DFT results

interstitial N at the Σ5 (310)[001] symmetric tilt grain boundary in bcc Mo, one N atom per 0.31 nm² of GB area, tension normal to the GB at 0 K, lateral lattice parameters fixed, 52-site bicrystal, minimum width 5.2 Å, GB spacing 13 Å, strain relative to the length of the clean bicrystal
functional: r²SCAN
distance between the Mo-N neighbours that the load stretches most (at 0% strain): 2.26 Å
largest void radius at 0% strain (measured to the nearest nucleus): 2.1 Å